First-principles data

Crystal, Symmetry, Case, Functional, Result
β-brass (CuZn), Pm3̄m, -, rSCAN, N(E) within ~0.4 eV of E_F 0.236 states/eV per atom
AgCd₃NbTa₅, Amm2, -, DFT (PBEsol), "N(E) within ~0.4 eV of E_F 0.550 states/eV per atom; Voigt–Reuss–Hill shear modulus 64.98 GPa; Hill Young's modulus E_H 168.6 GPa; frequency of the highest optical mode at Γ in the computed cell 238.8 cm^-1; energy of mixing ΔE_mix (reference states: Ta₆Cd₃Ag and Nb₆Cd₃Ag, both in space group Amm2) 1.873 meV per atom; Poisson's ratio (Hill) 0.297"
NbSTi, P4/nmm, -, rev-vdW-DF2, N(E) within ~0.4 eV of E_F 0.661 states/eV per atom
Al₉NbTi₂, Fmmm, -, DFT (r2SCAN), N(E) within ~0.4 eV of E_F 0.335 states/eV per atom
Ag₈F₆Te, R3̄, -, DFT (r2SCAN), N(E) within ~0.4 eV of E_F 0.156 states/eV per atom
Ni2CuAl3, P2/m, -, DFT (LDA), N(E) within ~0.4 eV of E_F 0.304 states/eV per atom
HgO2, Pa-3, -, DFT (r2SCAN), N(E) within ~0.4 eV of E_F 0.234 states/eV per atom
Ag₂InO₄Ti, C2/m, in the Ag₂CrInO₄ lattice, DFT (LDA), N(E) within ~0.4 eV of E_F 0.423 states/eV per atom; largest on-site spin moment 0.380 μ_B